[DFT-r2SCAN] SrCaZn in P4/nmm, No. 129, (104) surface: work function = 2.75 eV
[DFT-r2SCAN] Nb3GaN in Cmcm, No. 63, (132) surface: work function = 3.93 eV
[DFT-r2SCAN] CaCu5 in P6/mmm, No. 191, (11-21) surface: work function = 3.75 eV
[DFT-r2SCAN] Hf2Pt3Zn in P-3m1, No. 164, (11-20) surface: work function = 4.15 eV